DFT results

r2SCAN run on CaFe2S4 (I422) finished: ΔHf = -1.05 eV atom⁻¹
r2SCAN+U+rVV10 run on Ra2CrWO6 (Cmc2_1) finished: ΔHf = -2.69 eV atom⁻¹
r2SCAN run on L12 Ni3Pd finished: ΔHf = 0.04 eV atom⁻¹
r2SCAN+U run on Ni4PdO5 (I4/m) finished: ΔHf = -0.99 eV atom⁻¹
r2SCAN run on ScVN2 (R-3m) finished: ΔHf = -1.71 eV atom⁻¹
r2SCAN run on Li2ThTc2O7 (I4/mmm) finished: ΔHf = -2.31 eV atom⁻¹
r2SCAN+U run on LiMgFeF6 (P-42_1m) finished: ΔHf = -3.14 eV atom⁻¹
r2SCAN run on Au4SiO4 (P4_2/nmc) finished: ΔHf = -0.84 eV atom⁻¹
r2SCAN+U run on Ba2MnRuO6 (I4/mmm) finished: ΔHf = -2.33 eV atom⁻¹
r2SCAN+U run on Mg4Ni2U2O11 (I4/mmm) finished: ΔHf = -2.83 eV atom⁻¹
r2SCAN run on RbOH (P31) finished: ΔHf = -1.36 eV atom⁻¹; vs observed: RbOH (orthorhombic): formation enthalpy -413 kJ/mol, or -1.43 eV/atom (298 K)
r2SCAN+rVV10 run on Cs2AgBSe4 (Pc) finished: ΔHf = -0.71 eV atom⁻¹
r2SCAN+D4 run on SbSI (Pmmn) finished: ΔHf = -0.29 eV atom⁻¹; vs observed: SbSI (phase not stated): formation enthalpy -25.4 kcal/mol (vapour pressure measurement)
PBE0 run on KLu(CO3)2 (C2/c) finished: ΔHf = -2.22 eV atom⁻¹
r2SCAN run on Na5LiBi3 (C2) finished: ΔHf = -0.48 eV atom⁻¹
r2SCAN run on Ta4CoRu3 (Im-3m) finished: ΔHf = -0.30 eV atom⁻¹
r2SCAN run on W2ReCN2 (P4/mmm) finished: ΔHf = 0.03 eV atom⁻¹
r2SCAN run on Na4Gd2O5 (I4/mmm) finished: ΔHf = -2.35 eV atom⁻¹
r2SCAN+rVV10 run on ordered Cs0.5Rb0.5TcCl3 (Fm-3m) finished: ΔHf = -1.33 eV atom⁻¹
r2SCAN run on BC2N (R3m) finished: ΔHf = -0.41 eV atom⁻¹
r2SCAN run on SmHg2Ga2 (I4/mmm) finished: ΔHf = -0.40 eV atom⁻¹
r2SCAN+U run on Li6Mn5O12 (P-31m) finished: ΔHf = -2.06 eV atom⁻¹
r2SCAN run on Cs2PtTe2 (Immm) finished: ΔHf = -0.99 eV atom⁻¹
PBE run on SrHBr (P6_3/mmc) finished: ΔHf = -1.34 eV atom⁻¹